Calculated properties

OH-terminated α-cristobalite SiO2(101) with 4.9 single Si-OH groups per nm², gain peak (mostly the Si-O stretch of O bonded to Si and Sn) in the infrared difference spectrum (after less before, reacting groups only, field normal to the surface, 20 cm-1 line width) of the step O-SiMe3* + Sn(NMe2)4 → O-Sn(NMe2)3* + SiMe3(NMe2) (earlier: SiMe3(NMe2) binds at O-H and loses NMe2 as HNMe2), cell area 1.6 nm² by r2SCAN+rVV10 (remark: such values missed their lab check in r2SCAN+rVV10; the product may have lower forms) -> harmonic frequency 1068 cm^-1